Simulation summary

Within r²SCAN+rVV10 shifted to the HSE06 gap, (CH₃NH₃)₂NaRuCl₆ (C2/m) is found to have a refractive index n at 44° from [100] (λ = 589 nm) of 1.78, an index of refraction at 589 nm for light polarized 44° from the c-axis of 1.81 and a real part of the refractive index for E ∥ b at 589 nm of 1.84.

NiFeO(PO₄) (Pnma) was studied in r²SCAN+U shifted to the HSE06 gap, where its n (E ∥ a, λ = 589 nm) equals 2.07, its real part of the refractive index for E ∥ b at 589 nm equals 1.89 and its index of refraction for c-polarized light (589 nm) equals 1.92.

Within r²SCAN+U shifted to the HSE06 gap, MnNbF₆ (P1̄) is found to have a refractive index at 589 nm in a direction 28° from the b axis of 1.54, a refractive index n at 57° from [100] (λ = 589 nm) of 1.56 and an index of refraction at 589 nm for light polarized 42° from the c-axis of 1.56.

RbTaWO₆ (Ima2) was studied in r²SCAN shifted to the HSE06 gap, where its n (E ∥ a, λ = 589 nm) equals 2.12, its real part of the refractive index for E ∥ b at 589 nm equals 2.10 and its index of refraction for c-polarized light (589 nm) equals 2.05.

Within r²SCAN shifted to the HSE06 gap, Sr4ZnRe2O12 (R-3m) is found to have an index of refraction at 589 nm for light polarized perpendicular to the c-axis of 2.40 and an index of refraction for c-polarized light (589 nm) of 2.35.

La₃ZnAlS₇ (P6₃) was studied in r²SCAN shifted to the HSE06 gap, where its index of refraction at 589 nm for light polarized perpendicular to the c-axis equals 2.61 and its index of refraction for c-polarized light (589 nm) equals 2.49.

Sr₂NbVO₆ (I4/m) was studied in r²SCAN+U shifted to the HSE06 gap, where its index of refraction at 589 nm for light polarized perpendicular to the c-axis equals 2.32 and its index of refraction for c-polarized light (589 nm) equals 2.35.

Within r²SCAN+rVV10 shifted to the HSE06 gap, RuC₄O₄F₆ (P1̄) is found to have an index of refraction at 589 nm for light polarized 45° from the c-axis of 1.62, a refractive index at 589 nm in a direction 45° from the b axis of 1.63 and a refractive index n at 22° from [100] (λ = 589 nm) of 2.14.

Tl₂GeBr₂F₂ (I4/mmm) was studied in r²SCAN shifted to the HSE06 gap, where its index of refraction at 589 nm for light polarized perpendicular to the c-axis equals 2.26 and its index of refraction for c-polarized light (589 nm) equals 2.51.

Within r²SCAN shifted to the HSE06 gap, GdAlO3 perovskite (Pnma) is found to have a n (E ∥ a, λ = 589 nm) of 1.95, a real part of the refractive index for E ∥ b at 589 nm of 1.93 and an index of refraction for c-polarized light (589 nm) of 1.96.

Rb₂WO₂F₄ (C2/m) was studied in r²SCAN shifted to the HSE06 gap, where its index of refraction at 589 nm for light polarized 30° from the c-axis equals 1.58, its real part of the refractive index for E ∥ b at 589 nm equals 1.59 and its refractive index n at 31° from [100] (λ = 589 nm) equals 1.94.

C₈H₁₆HgMnN₁₂S₈ (I4̄) was studied in r²SCAN+rVV10 shifted to the HSE06 gap, where its index of refraction at 589 nm for light polarized perpendicular to the c-axis equals 2.00 and its index of refraction for c-polarized light (589 nm) equals 1.80.

Mg₂PdO₄ (Imma) was studied in r²SCAN shifted to the HSE06 gap, where its n (E ∥ a, λ = 589 nm) equals 2.21, its real part of the refractive index for E ∥ b at 589 nm equals 2.39 and its index of refraction for c-polarized light (589 nm) equals 2.38.

Ca3Ag2F8 (P2/m) was studied in r²SCAN shifted to the HSE06 gap, where its refractive index n at 21° from [100] (λ = 589 nm) equals 1.47, its real part of the refractive index for E ∥ b at 589 nm equals 1.48 and its index of refraction at 589 nm for light polarized 58° from the c-axis equals 1.49.

Within r²SCAN+U shifted to the HSE06 gap, Mg₁₄NiFeO₁₆ (P4/mmm) is found to have an index of refraction at 589 nm for light polarized perpendicular to the c-axis of 1.76 and an index of refraction for c-polarized light (589 nm) of 1.79.

Within r²SCAN+rVV10 shifted to the HSE06 gap, Cd(NH₂)I (Pmma) is found to have a n (E ∥ a, λ = 589 nm) of 2.10, a real part of the refractive index for E ∥ b at 589 nm of 2.06 and an index of refraction for c-polarized light (589 nm) of 2.00.

Within r²SCAN shifted to the HSE06 gap, LiCrHfS₄ (Imma) is found to have a n (E ∥ a, λ = 589 nm) of 2.95, a real part of the refractive index for E ∥ b at 589 nm of 3.11 and an index of refraction for c-polarized light (589 nm) of 2.95.

Cs3Ag2I2Br3 (I4/mmm) was studied in r²SCAN shifted to the HSE06 gap + spin-orbit coupling, where its index of refraction at 589 nm for light polarized perpendicular to the c-axis equals 1.90 and its index of refraction for c-polarized light (589 nm) equals 1.83.

Within r²SCAN shifted to the HSE06 gap, KPaTeO₆ (P3̄1c) is found to have an index of refraction at 589 nm for light polarized perpendicular to the c-axis of 1.88 and an index of refraction for c-polarized light (589 nm) of 1.71.

Within r²SCAN shifted to the HSE06 gap, LaAgAsF (P4/nmm) is found to have an index of refraction at 589 nm for light polarized perpendicular to the c-axis of 4.93 and an index of refraction for c-polarized light (589 nm) of 4.18.

Within r²SCAN shifted to the HSE06 gap, YGaIrO₆ (P3̄1c) is found to have an index of refraction at 589 nm for light polarized perpendicular to the c-axis of 3.82 and an index of refraction for c-polarized light (589 nm) of 3.06.

Ca₂CrO₄ (C2) was studied in r²SCAN+U shifted to the HSE06 gap, where its real part of the refractive index for E ∥ b at 589 nm equals 2.26, its index of refraction at 589 nm for light polarized 34° from the c-axis equals 2.38 and its refractive index n at 34° from [100] (λ = 589 nm) equals 2.49.

Within r²SCAN shifted to the HSE06 gap, LiSbSiO₅ (C2/c) is found to have a refractive index n at 56° from [100] (λ = 589 nm) of 1.70, an index of refraction at 589 nm for light polarized 28° from the c-axis of 1.70 and a real part of the refractive index for E ∥ b at 589 nm of 1.72.

Within r²SCAN+rVV10 shifted to the HSE06 gap, C8H14O10S2 (P21) is found to have an index of refraction at 589 nm for light polarized 41° from the c-axis of 1.58, a real part of the refractive index for E ∥ b at 589 nm of 1.59 and a refractive index n at 37° from [100] (λ = 589 nm) of 1.62.

Within r²SCAN shifted to the HSE06 gap, BaPt2S3 (P41212) is found to have an index of refraction at 589 nm for light polarized perpendicular to the c-axis of 2.82 and an index of refraction for c-polarized light (589 nm) of 3.32.

Sr₂CrO₃Br (P4/nmm) was studied in r²SCAN+U+rVV10 shifted to the HSE06 gap, where its index of refraction at 589 nm for light polarized perpendicular to the c-axis equals 1.98 and its index of refraction for c-polarized light (589 nm) equals 2.00.

Within r²SCAN+U+rVV10 shifted to the HSE06 gap, CsNiRuBr₆ (P312) is found to have an index of refraction at 589 nm for light polarized perpendicular to the c-axis of 2.17 and an index of refraction for c-polarized light (589 nm) of 1.97.

Within r²SCAN shifted to the HSE06 gap + spin-orbit coupling, LiUO₂(PO₄)·4H₂O (P4/n) is found to have an index of refraction at 589 nm for light polarized perpendicular to the c-axis of 1.58 and an index of refraction for c-polarized light (589 nm) of 1.67.

Sc₄O₄S₃ (Amm2) was studied in r²SCAN shifted to the HSE06 gap, where its n (E ∥ a, λ = 589 nm) equals 3.21, its real part of the refractive index for E ∥ b at 589 nm equals 2.55 and its index of refraction for c-polarized light (589 nm) equals 2.38.

Within r²SCAN+U shifted to the HSE06 gap, U₂CmO₆ (Cc) is found to have an index of refraction at 589 nm for light polarized 7° from the c-axis of 2.38, a real part of the refractive index for E ∥ b at 589 nm of 2.53 and a refractive index (589 nm, nearly ⊥ bc plane) of 2.72.

Within r²SCAN+rVV10 shifted to the HSE06 gap, C10H8N2 (P21/c) is found to have a refractive index n at 28° from [100] (λ = 589 nm) of 1.52, a real part of the refractive index for E ∥ b at 589 nm of 1.84 and an index of refraction at 589 nm for light polarized 26° from the c-axis of 2.18.

Nd₂MoO₆ (I4₁/acd) was studied in r²SCAN shifted to the HSE06 gap, where its index of refraction at 589 nm for light polarized perpendicular to the c-axis equals 2.13 and its index of refraction for c-polarized light (589 nm) equals 2.21.